| formula | space group | functional | remark | energy of mixing from PbSe and PbTe in the Fm-3m structure [meV/atom] |
|---|---|---|---|---|
| ordered PbTe₀.₇₅Se₀.₂₅ | Pm-3m, no. 221 | GFN1-xTB (tight binding) | doubtful: the cell and its end members may not have kept one structure | 26.64 |